A Zn atom (with a share of the trapped electrons; neighbours O at 2.01, 2.04 and 2.08 Å; nearest metal Zn at 2.66 Å; 1.73 Å from the defect) at an O vacancy (charge 0; the missing O was bonded to 1 Ga and 3 Zn; nearest metals Zn at 1.7 Å, Zn at 1.7 Å, Zn at 1.9 Å, Ga at 2.1 Å and Ga at 3.3 Å) in a-In–Ga–Zn–O with cation ratio In:Ga:Zn = 1:3:6 was studied in DFT (r2SCAN) (remark: such values missed their lab check; a learned potential made the glass), where its C_Q (e²qQ/h) of ⁶⁷Zn equals 11.8 MHz and its EFG tensor asymmetry equals 0.30.

A Zn atom (bonded to 5 O; to 4 O without the defect; 2.73 Å from the defect) at an O vacancy (charge +2; the missing O was bonded to 1 In and 3 Zn; nearest metals Zn at 2.3 Å, In at 2.3 Å, Zn at 2.6 Å, Zn at 2.7 Å and Zn at 2.7 Å) in non-crystalline In-Zn oxide of metal composition In:Zn = 1:3 was studied in DFT (r2SCAN) (remark: such values missed their lab check; a learned potential made the glass), where its C_Q (e²qQ/h) of ⁶⁷Zn equals 25.4 MHz and its EFG tensor asymmetry equals 0.49.

A Zn atom (bonded to 4 O; 3.93 Å from the defect) at an O vacancy with one H 2.2 Å away (charge -1; as H on metal; the missing O was bonded to 1 In and 3 Zn; the metals nearest to the vacant site are Zn at 1.5 Å, In at 1.9 Å, Zn at 2.4 Å, Zn at 2.5 Å and Zn at 3.7 Å) in a-In–Ga–Zn–O with cation ratio In:Ga:Zn = 2:1:2 was studied in DFT (r2SCAN) (remark: such values missed their lab check; a learned potential made the glass; metals trap two of the electrons, and in HSE06 such forms are almost never as stable as charge +1), where its C_Q (e²qQ/h) of ⁶⁷Zn equals 14.2 MHz and its EFG tensor asymmetry equals 0.08.

A Zn atom (bonded to 4 O at 1.95 to 2.08 Å) in non-crystalline Ga-Zn oxide of metal composition Ga:Zn = 1:2 (defect-free quenched configuration #7) was studied in HSE06 on r²SCAN geometries (remark: such values missed their lab check; a learned potential made the glass; the sign means little, as η is near 1), where its C_Q (e²qQ/h) of ⁶⁷Zn equals 15.1 MHz.

Within LAK on r²SCAN geometries, a Zn atom (neighbours O at 1.93, 1.95, 2.11 and 2.16 Å; nearest metal Ga at 2.98 Å; 3.5 Å from the defect) at an O vacancy (charge +2; the missing O was bonded to 1 In and 2 Ga; nearest metals Ga at 2.0 Å, In at 2.1 Å, In at 2.8 Å, Ga at 3.0 Å and Ga at 3.1 Å) in amorphous InGaZnO₄ quenched at 270 K/ps (remark: such values missed their lab check; a learned potential made the glass; the sign means little, as η is near 1) is found to have a C_Q (e²qQ/h) of ⁶⁷Zn of -18.6 MHz and an EFG tensor asymmetry of 0.90.

Within DFT (r2SCAN), a Zn atom (bonded to 4 O at 1.91 to 2.05 Å) in non-crystalline Ga-Zn oxide of metal composition Ga:Zn = 1:1 (defect-free quenched configuration #7) (remark: such values missed their lab check; a learned potential made the glass) is found to have a C_Q (e²qQ/h) of ⁶⁷Zn of 17.1 MHz and an EFG tensor asymmetry of 0.04.

A Zn atom (bonded to 5 O; to 4 O without the defect; 3.37 Å from the defect) at an O vacancy (charge +2; the missing O was bonded to 1 In, 1 Ga and 1 Zn; nearest metals Ga at 2.0 Å, Zn at 2.3 Å, In at 2.8 Å, Ga at 3.1 Å and Zn at 3.1 Å) in a-In–Ga–Zn–O with cation ratio In:Ga:Zn = 1:4:1 was studied in DFT (r2SCAN) (remark: such values missed their lab check; a learned potential made the glass; includes a lasting rearrangement of the glass), where its C_Q (e²qQ/h) of ⁶⁷Zn equals -12.7 MHz and its EFG tensor asymmetry equals 0.20.

Within HSE06 on r²SCAN geometries, a Zn atom (bonded to 4 O at 1.92 to 2.00 Å) (the 3rd highest in coupling of 3 such) in non-crystalline In-Zn oxide of metal composition In:Zn = 1:5 (defect-free quenched configuration #6) (remark: such values missed their lab check; a learned potential made the glass) is found to have a C_Q (e²qQ/h) of ⁶⁷Zn of -15.8 MHz.

Within LAK on r²SCAN geometries, a Zn atom (bonded to 4 O; to 5 O without the defect; 2.35 Å from the defect) at an O vacancy holding two H (charge +2; as one H on metal and a hydroxyl; the missing O was bonded to 2 In and 2 Zn; nearest metals Zn at 1.9 Å, In at 2.4 Å, Zn at 2.7 Å, In at 2.7 Å and Zn at 3.1 Å) in non-crystalline In-Zn oxide of metal composition In:Zn = 1:2 (remark: such values missed their lab check; a learned potential made the glass) is found to have a C_Q (e²qQ/h) of ⁶⁷Zn of 21.0 MHz.

A Zn atom (bonded to 5 O at 1.91 to 2.39 Å) in a-In–Ga–Zn–O with cation ratio In:Ga:Zn = 2:1:3 (defect-free quenched configuration #7) was studied in HSE06 on r²SCAN geometries (remark: such values missed their lab check; a learned potential made the glass), where its C_Q (e²qQ/h) of ⁶⁷Zn equals -20.4 MHz.

A Zn atom (bonded to 5 O; to 4 O without the defect; 2.47 Å from the defect) at interstitial H (charge -1; as a hydroxyl; nearest metals In at 2.4 Å, Zn at 2.5 Å, In at 2.7 Å, In at 2.9 Å and In at 2.9 Å) in amorphous In-Zn oxide (In:Zn = 5:1) was studied in LAK on r²SCAN geometries (remark: such values missed their lab check; a learned potential made the glass; it may ionize in a larger cell; metals trap two of the electrons, and in HSE06 such forms are almost never as stable as charge +1), where its C_Q (e²qQ/h) of ⁶⁷Zn equals -21.2 MHz.

Within LAK on r²SCAN geometries, a Zn atom (bonded to 4 O; 3.49 Å from the defect) at interstitial H (charge -1; as H on metal; nearest metals Zn at 1.6 Å, Zn at 1.7 Å, Zn at 3.1 Å, Zn at 3.5 Å and Ga at 3.5 Å) in non-crystalline Ga-Zn oxide of metal composition Ga:Zn = 1:5 (remark: such values missed their lab check; a learned potential made the glass; usually not the lowest form at this charge; includes a lasting rearrangement of the glass; the sign means little, as η is near 1) is found to have a C_Q (e²qQ/h) of ⁶⁷Zn of 8.4 MHz.

Within HSE06 on r²SCAN geometries, a Zn atom (bonded to 5 O at 1.98 to 2.40 Å) in non-crystalline In-Zn oxide of metal composition In:Zn = 2:1 (defect-free quenched configuration #4) (remark: such values missed their lab check; a learned potential made the glass) is found to have a C_Q (e²qQ/h) of ⁶⁷Zn of -17.5 MHz.

Within LAK on r²SCAN geometries, a Zn atom (neighbours O at 1.99, 2.01 and 2.03 Å; H at 1.66 Å; nearest metal Zn at 2.77 Å; 1.66 Å from the defect) at an O vacancy with one H 4.1 Å away (charge -1; as H on metal; the missing O was bonded to 2 In and 2 Zn; the metals nearest to the vacant site are Zn at 1.6 Å, In at 1.8 Å, In at 2.5 Å, In at 3.1 Å and Zn at 3.3 Å) in non-crystalline In-Zn oxide of metal composition In:Zn = 1:1 (remark: such values missed their lab check; a learned potential made the glass; metals trap two of the electrons, and in HSE06 such forms are almost never as stable as charge +1) is found to have a C_Q (e²qQ/h) of ⁶⁷Zn of 20.7 MHz and an EFG tensor asymmetry of 0.77.

Within LAK on r²SCAN geometries, a Zn atom (bonded to 4 O; 3.44 Å from the defect) at interstitial H (charge -1; as a hydroxyl; nearest metals Ga at 2.4 Å, Ga at 2.5 Å, Ga at 2.5 Å, Ga at 2.7 Å and Ga at 2.9 Å) in non-crystalline Ga-Zn oxide of metal composition Ga:Zn = 5:1 (remark: such values missed their lab check; a learned potential made the glass; metals trap two of the electrons; includes a lasting rearrangement of the glass) is found to have a C_Q (e²qQ/h) of ⁶⁷Zn of 17.6 MHz.

Within DFT (r2SCAN), a Zn atom (bonded to 5 O at 1.97 to 2.16 Å) in a-In–Ga–Zn–O with cation ratio In:Ga:Zn = 3:2:1 (defect-free quenched configuration #4) (remark: such values missed their lab check; a learned potential made the glass) is found to have a C_Q (e²qQ/h) of ⁶⁷Zn of 8.6 MHz and an EFG tensor asymmetry of 0.41.

A Zn atom (bonded to 4 O; 3.64 Å from the defect) at an O vacancy holding one H (charge -1; as H on metal; the missing O was bonded to 3 Ga; nearest metals Ga at 1.6 Å, Ga at 1.7 Å, Ga at 2.2 Å, Zn at 3.3 Å and Ga at 3.5 Å) in non-crystalline Ga-Zn oxide of metal composition Ga:Zn = 2:1 was studied in HSE06 on r²SCAN geometries (remark: such values missed their lab check; a learned potential made the glass; metals trap two of the electrons), where its C_Q (e²qQ/h) of ⁶⁷Zn equals -16.0 MHz.

A Zn atom (bonded to 4 O; 2.59 Å from the defect) at interstitial H (charge +1; as a hydroxyl; nearest metals Zn at 2.4 Å, Zn at 2.4 Å, Zn at 2.4 Å, Zn at 2.6 Å and In at 2.7 Å) in amorphous In-Ga-Zn oxide (In:Ga:Zn = 1:1:4) was studied in HSE06 on r²SCAN geometries (remark: such values missed their lab check; a learned potential made the glass; includes a lasting rearrangement of the glass), where its C_Q (e²qQ/h) of ⁶⁷Zn equals 26.5 MHz.

Within LAK on r²SCAN geometries, a Zn atom (bonded to 5 O; 3.82 Å from the defect) at an O vacancy (charge +2; the missing O was bonded to 2 In and 2 Zn; nearest metals In at 2.0 Å, In at 2.2 Å, Zn at 2.6 Å, Zn at 2.9 Å and Zn at 3.1 Å) in a-In–Ga–Zn–O with cation ratio In:Ga:Zn = 3:1:1 (remark: such values missed their lab check; a learned potential made the glass; includes a lasting rearrangement of the glass; the sign means little, as η is near 1) is found to have a C_Q (e²qQ/h) of ⁶⁷Zn of 14.3 MHz.

Within HSE06 on r²SCAN geometries, a Zn atom (bonded to 4 O; 3.71 Å from the defect) at two interstitial H from a split H2 (charge 0; as one H on metal and a hydroxyl; the metals nearest to either H are Zn at 1.7 Å, Zn at 1.8 Å, In at 2.7 Å, Zn at 2.7 Å and Zn at 2.7 Å) in a-In–Ga–Zn–O with cation ratio In:Ga:Zn = 5:1:6 (remark: such values missed their lab check; a learned potential made the glass) is found to have a C_Q (e²qQ/h) of ⁶⁷Zn of 42.9 MHz.

Within LAK on r²SCAN geometries, a Zn atom (bonded to 5 O; 2.93 Å from the defect) at an O vacancy (charge 0; the missing O was bonded to 1 In, 1 Ga and 2 Zn; nearest metals Ga at 1.6 Å, In at 1.6 Å, Zn at 2.7 Å, Zn at 2.9 Å and Ga at 3.1 Å) in a-In–Ga–Zn–O with cation ratio In:Ga:Zn = 1:1:2 (remark: such values missed their lab check; a learned potential made the glass) is found to have a C_Q (e²qQ/h) of ⁶⁷Zn of 16.5 MHz.